{"formula": "threefold-coordinated N with a dangling bond (bonded to two Si and one Ga) near Si3N4/Al0.25Ga0.75N interfaces on polar Al0.25Ga0.75N faces", "case": "within amorphous Si3N4, 1.3 Å from interface 1 (Al0.25Ga0.75N (0001), metal face, against Si3N4)", "xc": "HSE06 hybrid DFT", "remark": "one site in one model; the carrier is trapped on other atoms nearby; involves a charge at which the stack's own anions bond to each other; this method missed its lab check", "thermodynamic charge-state transition energy (+1/0) from the valence band top of Al0.25Ga0.75N [eV]": 1.20}
{"formula": "an N vacancy with added H near the interface of Al2O3 on Al0.25Ga0.75N(0001)", "case": "1.5 Å into the Al0.25Ga0.75N from interface 1, the Ga face, (0001), of Al0.25Ga0.75N against Al2O3", "xc": "HSE06 hybrid DFT", "remark": "one site in one model; a metastable level; includes a wider rearrangement of the stack; this method missed its lab check", "thermodynamic charge-state transition energy (+1/0) from the valence band top of Al0.25Ga0.75N [eV]": 1.94}
{"formula": "N_O near the interface of the SiO2-capped polar faces of Al0.25Ga0.75N", "case": "2.2 Å into amorphous SiO2 from interface 1 (metal-polar Al0.25Ga0.75N(0001)/SiO2), site bonded to 2 Si", "xc": "HISS", "remark": "one site in one model; one charge is only metastable; includes a wider rearrangement of the stack; the same calculation in HSE06 missed its lab check", "thermodynamic charge-state transition energy (-1/-2) from the valence band top of Al0.25Ga0.75N [eV]": 5.59}